When a freestanding sheet of low-temperature chromium triiodide (1-layer) is calculated with HSE06+D3(BJ), the electron affinity χ is 4.5 eV.
We ran r2SCAN50 on BeHg3Te2S2 in Amm2 and found that its calculated bandgap is 2.8 eV.
When Ta4Ru5Zn in P4/mmm is calculated with HSE06 (remark: doubtful: it includes the strain energy of another functional's geometry), the ΔE_f is -0.5 eV atom⁻¹.
When the (110) facet of LaYGa2 in No. 123 (slab thickness = 5.1 Å) is calculated with r2SCAN+SOC, the mean density of states in a window of roughly ±0.2 eV centred on E_F is 0.778 states/eV per atom.
We ran r²SCAN on the (100) facet of In3Ga2As2Sb3 in No. 119 (slab thickness = 8.7 Å) and found that its surface formation energy is 0.5 J m⁻².
When Ag2CuSnTe4 in No. 121 is calculated with HISS, the mean density of states in a window of roughly ±0.2 eV centred on E_F is 0.394 states/eV per atom.
We ran r²SCAN on I substituting for Cl in BaVO3Cl in Pnma (1 in 8) and found that its calculated largest gap near E_F is 1.752 eV and its calculated electronic gap between occupied and empty levels is 1.752 eV.
We ran HSE06 on HfNb2WC4 in No. 8 and found that its ΔE_f is -0.6 eV atom⁻¹.
When the (100) surface of BaNiSi in P4/nmm (12.0 Å film) is calculated with PBEsol, the E_vac − E_F is 2.8 eV.
We ran vdW-DF-cx on LiBaBi in No. 194 and found that its m_e* is 0.28 mₑ.
We ran MS-B86bl on the (001) surface of Nb2Mo in I4/mmm (9.7 Å film) (remark: doubtful: it includes the strain energy of another functional's geometry) and found that its surface formation energy is 2.7 J m⁻².
When tetragonal SrNbO3 is calculated with MS-B86bl, the mean density of states in a window of roughly ±0.4 eV centred on E_F is 0.250 states/eV per atom.
We ran HISS on Cd3Hg2S4Te in No. 44 and found that its calculated largest gap near E_F is 1.001 eV and its calculated electronic gap between occupied and empty levels is 1.001 eV.
When the (100) facet of BaAu2Sn2 in No. 129 (slab thickness = 9.5 Å) is calculated with PBEsol, the surface formation energy is 0.7 J m⁻².
We ran PET-OMAD-S (machine-learned potential) on the point defect Zr_Hf in HfTa5C6 in No. 164 (1/4 substitution) and found that its ΔE_sub is 0.1 eV.
We ran PBEsol on the (100) facet of GdRu4Sn6 in No. 121 (slab thickness = 10.2 Å) and found that its mean nearest-neighbour distance is 2.641 Å, its extent of the slab's atomic coordinates along the surface normal is 9.134 Å and its shortest interatomic distance is 2.420 Å.